Formula	Symmetry	System	Method	Remark	Result
amorphous HfO2 sandwiched between TiN(001) electrodes with 5.2 additional O atoms/nm²	-	Hf atom (bonded to 7 O at 2.07 to 2.36 Å; 2.9 Å from the defect's centre; 2.7 Å into the amorphous HfO2 from the electrode's outer plane) at O on N's site (in the electrode's outer plane) in a stack	r2SCAN ΔSCF	atoms' shifts narrowly missed their lab check; one small model of the interface; the stack has a lower, rebuilt form; the oxide's binding energies are probably too high	Hf 4f core-level shift relative to the free HfF4 molecule (solid BE from EF, molecular BE from E_vac) -8.49 eV
wurtzite ZnO with Sr on 4.17% of the cation sites	-	stress-free, one quasi-random Zn46Sr2O48 cell	HSE06	the same calculation in r2SCAN+rVV10 missed its lab check	high-frequency dielectric constant perpendicular to the c axis 3.71; ε∞ parallel to c 3.76
diamond-cubic Ge	Fd-3m	substitutional Ru, spin magnetic moments of 0 and 1 μB in charge states 0 and -1, respectively	r2SCAN	one charge would lose its carrier to a band; depends on the cell's size; such barriers missed their lab check, and real ones can be far lower	electron capture barrier Eb (classical, CCD, initial charge state q = 0) 0.15 eV; nonradiative electron capture barrier in the Marcus approximation, charge state 0 before capture 0.17 eV
TiCp(NH) adsorbed on N/Ti-terminated TiN(100)	-	-	rev-vdW-DF2	this method missed its lab check	formation energy referenced to solid Ti and gas-phase CH4, NH3 and H2 3.57 eV
nitrogen incorporated in place of oxygen in an amorphous oxide of In, Ga and Zn in the atomic ratio 3:2:1	-	parent site O, CN = 3: Ga (1.84 Å), In (2.08 Å), In (2.11 Å)	HSE06	a learned potential made the glass; not checked against measurements, and a related check on crystals missed; one site in one model	transition level (1+/1-) above Ev 2.10 eV
gas-phase reaction ZnMe(OMe) → ZnMe + OMe	-	-	a collision-limit estimate on ωB97M-V//PBE0-D3(BJ)	not checked against measurements	upper limit of log10 k∞ (k∞ in s⁻¹) at 200 °C -21.8; upper limit of log10 k∞ (k∞ in s⁻¹) at 300 °C -14.9; upper limit of log10 k∞ (k∞ in s⁻¹) at 400 °C -10.1
TaC	Fm-3m	Ni dissolved, element-rich limits at μi = μi(pure element) or where a vacancy formation energy reaches zero, other compounds neglected	r2SCAN	this method missed its lab check; this route is in doubt	equilibrium Ea for Ta-vacancy-assisted diffusion from the ground-state site, Ta-rich 7.30 eV; activation energy for Ta-vacancy-mediated diffusion at equilibrium under C-rich conditions, referenced to the most stable site 5.87 eV
isolated neutral Cr–Te diatomic system	-	different orbitals for different spins, lowest state found	scalar-relativistic MP2	unlike r2SCAN's	number of excess majority-spin electrons at a distance of 1.1 Å 0.00; number of excess majority-spin electrons at a distance of 1.2 Å 0.00; number of excess majority-spin electrons at a distance of 1.5 Å 2; number of excess majority-spin electrons at a distance of 1.6 Å 2
amorphous In-Zn oxide (In:Zn = 1:1)	-	metal with a share of the trapped electrons at an O vacancy (charge 0)	HSE06 on r2SCAN geometries	such values missed their lab check; a learned potential made the glass; some sites may ionize in a larger cell; some sites aren't minima in HSE06; some sites include a lasting rearrangement of the glass	site-averaged magnitude of the ⁶⁷Zn NMR quadrupolar coupling C_Q (8 such Zn sites) 29.5 MHz; smallest absolute ⁶⁷Zn NQCC (C_Q) of 8 sites with Zn in that position 4.1 MHz; largest absolute ⁶⁷Zn NQCC (C_Q) of 8 sites with Zn in that position 56.1 MHz; standard deviation (1σ) of the magnitude of the ⁶⁷Zn quadrupolar coupling constant C_Q over 8 Zn sites 17.3 MHz
amorphous 2:2:1 indium-gallium-zinc oxide	-	Ga atom (bonded to 4 O and 1 H; to 4 O without the defect; 2.11 Å from the defect) at interstitial H (charge -1; as H on metal; nearest metals In at 2.0 Å, Ga at 2.1 Å, In at 2.2 Å, Ga at 2.6 Å and Ga at 3.0 Å)	r2SCAN	such values missed their lab check; a learned potential made the glass; usually not the lowest form at this charge	gallium-71 quadrupolar coupling C_Q -15.8 MHz; η (EFG) 0.36
surface step CHC* + O* → C2* + OH* on the (110) face of tungsten	-	-	r2SCAN+rVV10//rev-vdW-DF2	the same calculation in rev-vdW-DF2 missed its lab check	reaction barrier referenced to the separately adsorbed reactants 1.94 eV
Zr	P63/mmc	deformation-type intrinsic stacking fault (I2) on (0001), εzz = −3% (z ∥ plane normal), enthalpy at the corresponding fixed σzz	RPBE on r2SCAN geometries	not checked against measurements	fault energy per unit area 240 mJ/m²
amorphous indium-zinc oxide (1:2 In:Zn)	-	Zn atom (neighbours O at 1.92, 1.98 and 2.02 Å; H at 1.60 Å; nearest metal In at 2.85 Å; 1.6 Å from the defect) at interstitial H (charge -1; as H on metal; nearest metals Zn at 1.6 Å, In at 2.3 Å, In at 2.5 Å, Zn at 2.8 Å and In at 3.1 Å)	r2SCAN	not checked against measurements; a learned potential made the glass; the structure isn't a minimum in HSE06; usually not the lowest form at this charge; includes a lasting rearrangement of the glass; without the cell's charged background, about 0.2 eV higher per unit of positive charge; with the core hole its sign may differ	initial-state Zn 1s binding energy relative to the average for zinc in the defect-free film 0.71 eV; initial-state Zn 1s core-level binding energy shift relative to the same atom in the defect-free structure 0.52 eV
clean Rh(111) surface	-	Cl atom (in CH3AlCl; bonded to Al, and to Rh of the surface) of reacted AlMe2Cl (split into CH3AlCl (on Rh) and CH3 (on Rh)), surface concentration Γ = 1.01 nm⁻²	r2SCAN on r2SCAN+rVV10 geometries	other products may be lower	net Bader charge of the chlorine atom in the ground state -0.69 e; Cl Bader charge (core-hole state, incl. hole charge) -0.09 e; Bader electrons gained by the adsorbate upon core-hole creation (overestimates the charge transfer) 0.53
gaseous Al(OSiH3)	-	name: (siloxo)aluminium	binary-encounter-Bethe (BEB) theory on Hartree-Fock orbitals with an ωB97M-V threshold	not checked against measurements	ionization rate constant Kiz for Maxwellian electrons at Te = 2 eV 3.9e-16 m³/s; ionization rate constant Kiz for Maxwellian electrons at Te = 3 eV 2.7e-15 m³/s; ionization rate constant Kiz for Maxwellian electrons at Te = 5 eV 1.5e-14 m³/s; ionization rate constant Kiz for Maxwellian electrons at Te = 10 eV 6.9e-14 m³/s
reaction Ru(acac)3* → Ru(CH3C(O)CC(CH3)O)(acac)2* + H* on Al-terminated RuAl(100) precovered with 1.2 acac per nm²	-	1.61 nm² cell, acac: acetylacetonate	rev-vdW-DF2	the barrier may be too high, as the path starts above the reactants' lowest state	d(C–H) at the transition state for the bond being cleaved 1.45 Å; absolute value of the transition-state imaginary frequency, frozen slab 1171 1/cm; q_ads(TS), net Bader charge -3.19 e; ZPE correction to Ea,fwd -0.16 eV